At the DFT (r2SCAN) level, PdSiV6 [Pm-3] shows a volume of 13.3 Å3/atom.